zinc-blende BP (F-43m), Nb on B's site; HSE06; nearest-neighbour Nb–P distance, charge state +2 2.24 Å; off-center displacement of Nb (charge state +2) 0.87 Å; nearest-neighbour Nb–P distance, charge state +1 2.24 Å; off-center displacement of Nb (charge state +1) 0.98 Å; nearest-neighbour Nb–P distance, charge state 0 2.26 Å; off-center displacement of Nb (charge state 0) 0.19 Å